{"compound": "MnFeCo₂Ni₄", "space_group": "Pmm2", "method": "PET-OMat-S (machine-learned potential)", "remark": "without LO-TO splitting", "maximum zone-center phonon frequency (no LO-TO splitting) [cm^-1]": 282}
{"compound": "Hf₂Co₃Ge", "space_group": "P6₃/mmc", "method": "DFT-PBEsol", "remark": "without LO-TO splitting", "maximum zone-center phonon frequency (no LO-TO splitting) [cm^-1]": 333}